Calculations on AuCu2Sn [P-6m2] with PW91 yield a near-Fermi-level density of states (DOS, window half-width ≈ 0.2 eV) of 0.414 states/eV per atom and a Fermi velocity averaged over the Fermi surface of 9.532 10⁵ m/s.

Calculations on Co3Cu2Ni3 [Pmm2] with WC yield a near-Fermi-level density of states (DOS, window half-width ≈ 0.2 eV) of 1.067 states/eV per atom, a spin polarisation near the Fermi level of -66.99 % and a largest local magnetic moment (spin contribution) of 1.677 μB.